DFT results

compound & space group & system & functional & remark & result \\
\hline
Si-O scission by HOAc (aqueous, SiO2 modeled as the cluster SiF3-OSi(OH)3) & - & 3 additional explicit water molecules, 1 M etchant, associative mechanism & ωB97M-V/C-PCM//B3LYP-D4 & this method missed its lab check & overall free-energy barrier ΔG‡ (25 °C, largest climb from the reactants or any earlier minimum) 61.9 kJ mol⁻¹; log10 of the per-bond transition state theory rate in s⁻¹ at 25 °C in 1 M etchant 1.9 \\
elemental tantalum & #229 & iodine atoms randomly occupying tantalum lattice sites, mean over directions with stationary atoms, 6.0 defects for every 100 sites of the host lattice & LDA + Kubo-Greenwood on PBEsol geometries & - & ρ0 41.7 μΩ cm; specific residual resistivity of the defects ρ0/c 7.0 μΩ cm per % of sites \\
pristine Cu2O(111) after adsorption of 0.8 HCl/nm² & - & removal of one surface atom as CuCl(g), A = 1.24 nm² per surface cell & HSE06//r2SCAN+rVV10 & not checked against measurements; a rebuilt layer, which a real surface needn't reach; an upper bound & energy cost of removal at the easiest site found, with any ligands abstracted from the surface 2.80 eV \\
corundum (aluminum(III) oxide) & - & oxygen-site carbon neighboring the hydrogen interstitial, N↑ − N↓ equivalent to 1 μB at q = +2 and 0 μB at q = +1, higher-lying local minimum at q = +2 & DFT-HSE06 & one charge is never the lowest (negative U); such barriers missed their lab check, and real ones can be far lower & classical hole capture barrier at charge +1 from the configuration coordinate diagram 0.01 eV; ΔEb for h⁺ capture (Marcus), initial charge state +1 0.00 eV \\